Computed values

formula  space group  system  functional  remark  result
NbZnGa  P4/nmm  (100) surface, 5.5 Å film  hybrid DFT (HSE06)  doubtful: it includes the strain energy of another functional's geometry  surface energy 2.0 J/m²
B4IrPt  Pmm2  -  PET-OMAD-S (machine-learned potential)  -  IrB2–PtB2 mixing energy (Pmmn endmembers as reference) 11.32 meV/atom
O4SbV  Pbcn  -  hybrid DFT (HSE06)  -  cell volume per atom 14 Å^3/atom
B2Rh2Sr  Fddd  (010) surface, 4.7 Å thick film  hybrid DFT (HSE06)  -  E_vac − E_F 3.8 eV
GaNi2Y  P63/mmc  (10-10) surface, 10.6 Å thick film  DFT (r2SCAN)  -  E_vac − E_F 3.5 eV
MgZnSeTe  R3m  Sb substituting for Se, 1 in 7  WC  -  calculated maximum gap around the Fermi energy 1.299 eV; calculated energy of the lowest unoccupied state relative to the highest occupied state 0.059 eV
SrRh2SiGe  Cmme  As substituting for Si, 1 in 6  PET-OMat-S (machine-learned potential)  -  substitutional energy 0.2 eV
F6KMnRb  F-43m  (110) surface, 8.8 Å thick film  DFT-PBEsol  -  EA 4.8 eV
O6Ti2V  Pnnm  (001) surface, 12.4 Å thick film  DFT (r2SCAN)  -  magnetic moment 0.1 μ_B/atom
Al2CrFeMg2O8  Imm2  -  rigid-ion Morse (force field)  not the ground state  arithmetic mean of the Voigt and Reuss shear moduli 64.39 GPa; polycrystalline Young's modulus (Hill) 174.9 GPa; maximum phonon frequency at Γ (simulation cell) 886.2 1/cm; MgFeAlO4–MgCrAlO4 mixing energy (Imma endmembers as reference) 0.630 meV/atom; Poisson's ratio (Voigt–Reuss–Hill average) 0.358; speed of sound (longitudinal, polycrystalline) 8.386 km s⁻¹
HfPd8Al2  Immm  -  r²SCAN+SOC  -  N(E) within ~0.4 eV of E_F 0.321 states/eV per atom
ordered Zr1.5Ti1.5Au  Pmm2  -  DFT (r2SCAN)  -  a-axis length 5.306 angstrom; unit cell dimension b 5.339 angstrom; c lattice constant 5.292 angstrom
CrF6K2Na  Fm-3m  (110) surface, 5.8 Å thick film  r²SCAN+rVV10  -  calculated band gap E_g 3.3 eV
Ag2MgSn  P4/mmm  In substituting for Sn (In_Sn), on 1 of 8 sublattice sites  DFT (r2SCAN)  -  N(E) within ~0.4 eV of E_F 0.275 states/eV per atom
CaGeIn  P63/mmc  neutral In vacancy (V_In), 36-atom cell, μ_i = μ_i(pure element)  hybrid DFT (HSE06)  doubtful: it includes the strain energy of another functional's geometry  formation energy E_f 0.4 eV
B5GaP6  P3m1  -  hybrid DFT (HSE06)  -  elastic stiffness coefficient c33 428.5 GPa; elastic stiffness coefficient c44 108.9 GPa; Poisson's ratio (Voigt–Reuss–Hill average) 0.161; Vickers hardness H_V from an empirical formula 19.67 GPa